First-principles data

A nanosheet of 1T-FeCl2 in P-3m1 (3 layers) was studied in LDA, where its near-Fermi-level density of states (DOS, window half-width ≈ 0.2 eV) equals 0.936 states/eV per atom, its spin polarization ratio near the Fermi energy equals -100 % and its maximum local spin moment equals 3.378 μ_B.
The (100) surface of Ba2TiMnSb4 in I-4m2 (8.9 Å film) was studied in GGA-PBE (remark: doubtful), where its near-Fermi-level density of states (DOS, window half-width ≈ 0.2 eV) equals 0.413 states/eV per atom, its spin polarization ratio near the Fermi energy equals -13.94 % and its maximum local spin moment equals 3.486 μ_B.